First-principles data

1. orthorhombic Ag2Br2ClLi (Cmc21): r2SCAN+rVV10 nearest neighbours (Li–Cl) 2.32 Å, nearest neighbours (Li–Br) 2.50 Å, nearest neighbours (Ag–Cl) 2.57 Å